Calculated properties

We ran DFT (PBEsol) on randomly placed B atoms on Si sites in MoSi2 (I4/mmm) (12.2 per 100 lattice sites, or 18% of the Si sites) and found that its typical B–B NN distance is 2.80 Å, its typical separation of B from its nearest Mo neighbour is 2.42 Å, its typical separation of B from its nearest Si neighbour is 2.44 Å, its typical Mo–Mo NN distance is 3.08 Å, its typical separation of Mo from its nearest Si neighbour is 2.52 Å and its typical Si–Si NN distance is 2.56 Å.

We ran r²SCAN+rVV10 on the band of the twist of CH2 bonded to C and Si (mixed with the rock of CH3 bonded to C; the lower in wavenumber of 2 such; one mode per cell) at the reacting site after the step O-H* + Si(nPr)Cl3 → O-Si(nPr)Cl2* + HCl on amorphous SiO2 with 4.1 OH per nm² (1.5 nm² cell) (remark: one small patch, and a learned potential made the glass; the product may have lower forms) and found that its relative contribution of the named vibration to the band is 50 %.

When the decomposition of adsorbed cyclo[C(CH3)(SiH2)CHCHCHCH] to adsorbed cyclo[C(CH3)(SiH)CHCHCHCH] and adsorbed H on Si-terminated PtSi(011) (cell axes b < a < c) is calculated with RPBE//rev-vdW-DF2 (remark: the saddle has no imaginary mode on a rigid slab), the activation energy from the adsorbed reactant is 0.72 eV.

We ran optB88-vdW//rev-vdW-DF2 on the surface reaction SiH2F2* → SiH2F* + F* on the Si-terminated MnP-type RhSi(011) surface (axes b < a < c) (remark: the same calculation in rev-vdW-DF2 missed its lab check; further bonds break past the saddle) and found that its activation energy from the adsorbed reactant is 0.33 eV and its apparent activation energy relative to the gas-phase reactant is -0.18 eV.

We ran one-shot HSE06 on r²SCAN+rVV10 orbitals and geometries on an unsupported 8-cation-layer ZrO2 (-101) slab cleaved from the monoclinic P21/c phase (adsorbate density 1 NH3/35 Å² on each face) (remark: not checked against measurements) and found that its surface energy σ (mean of both faces, relative to the crystal and free NH3 at 0 K) is 0.9 J/m², its relative energy (references: bulk monoclinic P21/c and free NH3, 0 K) is 250.2 meV per cation and its ΔE per adsorbed NH3 with respect to the clean film (negative when adsorption is favored) is -1.018 eV.

When gaseous BCl3(SMe2)⁻ (doublet, in loosely held pieces, anion of: trichloro(dimethyl sulfide)boron) is calculated with ωB97X-D3(BJ), the Hirshfeld charge on B is 0.02 e, the minimum Hirshfeld charge on a single Cl atom is -0.24 e, the maximum Hirshfeld atomic charge q_max(Cl) is -0.23 e, the net Hirshfeld spin population at the B site is 0.00 and the spin population (Hirshfeld) of each chlorine atom is 0.00.

We ran r²SCAN+rVV10 on SrTiO3 (perovskite, 4 f.u. cell, 3 Ba in place of Sr) (lowest arrangement found, (111) film at -2% biaxial strain, space group Pm, pseudocubic axes a ≤ b ≤ c) (remark: not checked against measurements; for one orientation of the dopants) and found that its a is 3.937 Å, its cell parameter along the b axis is 3.939 Å, its lattice parameter c is 3.939 Å, its cell volume per formula unit is 61.05 Å^3, its ⟨B–X–B⟩ angle (B = octahedral cation, X = bridging anion) is 174.3 deg and its maximum absolute deviation of the lattice angles α, β, γ from 90° is 1.2 deg.

We ran ωB97M-V/SMD//B3LYP-D4 on the aqueous cleavage of the Si-O bond of Si(OSi(OH)3)(OH)2-OSi(OH)3 (a cluster model of SiO2) by HF with H3O⁺ (microsolvated by 3 additional H2O, c(preassociated etchant) = 1 mol/L, associative path) (remark: this method missed its lab check) and found that its reactant complex (RC) electronic energy relative to infinitely separated reactants is -63.9 kJ/mol, its TS1 electronic energy relative to infinitely separated reactants (Si-F bond forming, H transferring) is -29.2 kJ/mol, its ΔE_elec of the first intermediate (adduct) vs. separated reactants is -66.1 kJ/mol, its electronic energy of the hydrogen-transfer transition state (TS2) referenced to the infinitely separated reactants is -35.9 kJ/mol, its electronic energy ΔE of intermediate 2 (adduct) referenced to the free reactants is -35.5 kJ/mol and its electronic energy of the third transition state (hydrogen transfer) with respect to the separated reactants is -41.1 kJ/mol.

When gaseous AlMe2(O2CH) is calculated with PBE0-D3(BJ), the coordination bond length Al-C, central atom to ligand is 1.944 Å, the coordination bond length Al-O, central atom to ligand is 1.936 Å, the IAO charge on the central Al is 1.27 e and the QTAIM charge on the central Al is 2.39 e.

When the reaction HI* + O* → OH* + I* on Al/Co-terminated CoAl(110) is calculated with optB88-vdW//rev-vdW-DF2 (remark: not checked against measurements), the surface reaction energy ΔE, each adsorbate in its own cell is -1.51 eV.

When the gas-phase dissociative electron attachment e⁻ + MoO2I2 → MoOI2 + O⁻ is calculated with B2GP-PLYP-D3(BJ)//ωB97X-D3(BJ) (remark: not checked against measurements), the 0 K thermochemical limit for the reaction is 5.05 eV.

When K substituting for Ga (K_{Ga}) in wurtzite GaN (P6_3mc, #186) (net spin moment: 0 μB for charge +2, 1 μB for charge +1) is calculated with DD-r²SCAN (remark: the spin is unsure; may be a broken-symmetry spin state; such values missed their lab check), the Franck–Condon energy E_FC in final charge state +2, from the ground-state geometry of initial charge state +1 is 0.68 eV, the Huang–Rhys factor in charge state +2, starting from the geometry of charge state +1 is 20, the effective phonon energy at charge +2, +2/+1 configuration coordinate is 29 meV, the Franck–Condon energy E_FC in final charge state +1, from the ground-state geometry of initial charge state +2 is 0.67 eV, the Huang–Rhys factor in charge state +1, starting from the geometry of charge state +2 is 19 and the effective phonon energy at charge +1, +2/+1 configuration coordinate is 30 meV.